Relaxed structures from a DFT study of gaseous Si(OMe)3(acac); name: (acetylacetonato)trimethoxysilane

They can include metastable forms and fragments. An ion may have rearranged or come apart. Learned potentials proposed many of the starting structures.

The neutral form of Si(OMe)3(acac) (8 C, 16 H, 5 O and 1 Si atoms, singlet), relaxed in ωB97X-D3(BJ):
30
pbc="F F F"
Si 0.83 -0.337 0.295
C 1.293 1.551 2.296
O 1.686 0.624 1.313
H 0.774 1.06 3.135
H 0.625 2.327 1.886
H 2.202 2.042 2.68
C 3.166 -0.124 -1.058
O 2.147 -0.94 -0.538
H 3.888 -0.758 -1.598
H 2.767 0.624 -1.769
H 3.701 0.416 -0.257
C 0.737 -3.049 0.392
O 0.139 -1.79 0.648
H 1.721 -3.137 0.878
H 0.066 -3.825 0.794
H 0.877 -3.217 -0.688
C -3.103 0.482 1.638
C -1.934 0.418 0.695
O -0.793 0.31 1.209
C -2.124 0.504 -0.71
C -1.025 0.594 -1.538
C -1.14 0.874 -3.007
O 0.202 0.472 -1.117
H -2.871 1.173 2.462
H -4.032 0.786 1.137
H -3.239 -0.519 2.077
H -3.126 0.609 -1.123
H -0.564 1.781 -3.245
H -0.685 0.042 -3.566
H -2.183 1.005 -3.321

The cation of Si(OMe)3(acac) (8 C, 16 H, 5 O and 1 Si atoms, charge +1, doublet), relaxed in ωB97X-D3(BJ):
30
pbc="F F F"
Si 0.333 0.547 0.587
C -1.07 2.632 -0.532
O -0.327 2.021 0.522
H -0.425 2.817 -1.404
H -1.454 3.59 -0.157
H -1.921 2.002 -0.833
C 1.228 1.905 3.001
O 0.401 0.92 2.499
H 1.632 2.573 2.228
H 0.701 2.43 3.817
H 2.06 1.349 3.49
C 2.834 -0.256 -0.222
O 1.924 0.296 0.729
H 3.816 -0.334 0.263
H 2.514 -1.262 -0.537
H 2.917 0.394 -1.105
C -2.072 -2.616 1.203
C -1.281 -1.652 0.387
O -0.676 -0.725 1.088
C -1.191 -1.724 -0.995
C -0.441 -0.784 -1.719
C -0.33 -0.82 -3.205
O 0.196 0.171 -1.134
H -1.403 -3.104 1.929
H -2.826 -2.06 1.782
H -2.563 -3.374 0.581
H -1.716 -2.516 -1.525
H -0.896 -1.65 -3.644
H -0.694 0.137 -3.613
H 0.733 -0.905 -3.482

The anion of Si(OMe)3(acac) (8 C, 16 H, 5 O and 1 Si atoms, charge -1, doublet), relaxed in ωB97X-D3(BJ):
30
pbc="F F F"
Si 0.451 -0.825 0.083
C 1.143 0.87 2.162
O 1.495 0.042 1.092
H 0.604 0.323 2.956
H 0.502 1.715 1.849
H 2.071 1.288 2.597
C 2.711 -0.565 -1.44
O 1.796 -1.418 -0.834
H 3.46 -1.165 -1.995
H 2.226 0.122 -2.163
H 3.254 0.057 -0.7
C 0.649 -3.568 0.103
O -0.035 -2.396 0.441
H 1.677 -3.589 0.509
H 0.089 -4.425 0.525
H 0.732 -3.708 -0.989
C -2.635 1.052 2.058
C -1.754 0.724 0.887
O -0.987 -0.353 1.055
C -1.754 1.442 -0.308
C -0.947 1.074 -1.381
C -0.922 1.765 -2.71
O -0.098 0.02 -1.304
H -2.03 1.247 2.964
H -3.261 1.937 1.859
H -3.297 0.199 2.297
H -2.412 2.309 -0.413
H 0.091 2.148 -2.942
H -1.19 1.067 -3.525
H -1.627 2.612 -2.731

The neutral form of Si(OMe)2(acac) (7 C, 13 H, 4 O and 1 Si atoms, doublet), relaxed in ωB97X-D3(BJ):
25
pbc="F F F"
Si 0.638 -0.852 0.024
C 1.628 -2.21 -2.049
O 1.71 -1.106 -1.158
H 0.698 -2.173 -2.64
H 1.667 -3.165 -1.501
H 2.485 -2.158 -2.737
C -0.379 -2.309 2.005
O 0.527 -2.201 0.915
H -0.13 -1.583 2.796
H -1.417 -2.137 1.675
H -0.299 -3.325 2.418
C 1.332 2.764 1.446
C 0.577 1.685 0.747
O 1.126 0.429 0.92
C -0.578 1.855 -0.011
C -1.282 0.837 -0.646
C -2.527 1.006 -1.45
O -0.859 -0.474 -0.552
H 1.388 2.562 2.53
H 2.369 2.82 1.074
H 0.851 3.741 1.296
H -0.962 2.871 -0.115
H -3.352 0.41 -1.023
H -2.376 0.653 -2.485
H -2.836 2.06 -1.48

The cation of Si(OMe)2(acac) (7 C, 13 H, 4 O and 1 Si atoms, charge +1, singlet), relaxed in ωB97X-D3(BJ):
25
pbc="F F F"
Si 0.216 0.942 0.353
C 2.14 2.433 1.63
O 1.605 1.231 1.048
H 2.352 2.238 2.69
H 1.424 3.263 1.538
H 3.072 2.683 1.107
C -2.072 2.296 -0.276
O -0.751 2.194 0.271
H -2.758 1.613 0.248
H -2.411 3.33 -0.131
H -2.059 2.066 -1.352
C 0.923 -1.346 -2.83
C 0.451 -1.008 -1.462
O 0.486 0.268 -1.166
C -0.011 -1.961 -0.552
C -0.51 -1.609 0.702
C -1.069 -2.592 1.665
O -0.528 -0.363 1.113
H 0.347 -0.76 -3.564
H 1.976 -1.035 -2.924
H 0.829 -2.416 -3.046
H -0.02 -3.009 -0.847
H -1.079 -3.609 1.257
H -0.464 -2.565 2.586
H -2.09 -2.285 1.942

The anion of Si(OMe)2(acac) (7 C, 13 H, 4 O and 1 Si atoms, charge -1, singlet), relaxed in ωB97X-D3(BJ):
25
pbc="F F F"
Si 0.618 -0.807 -0.031
C 1.867 -1.413 -2.296
O 1.412 -1.888 -1.061
H 1.038 -1.021 -2.919
H 2.345 -2.245 -2.849
H 2.608 -0.599 -2.182
C -0.329 -1.772 2.303
O 0.461 -1.974 1.166
H -0.838 -0.791 2.286
H -1.099 -2.565 2.377
H 0.29 -1.817 3.221
C -2.388 1.063 -1.843
C -1.264 0.734 -0.905
O -0.794 -0.537 -1.017
C -0.681 1.554 0
C 0.406 0.892 0.768
C 0.861 1.528 2.053
O 1.59 0.558 -0.123
H -2.061 0.975 -2.894
H -3.22 0.352 -1.701
H -2.756 2.086 -1.672
H -1.012 2.593 0.132
H 1.373 2.498 1.874
H 1.57 0.877 2.592
H 0.002 1.719 2.722
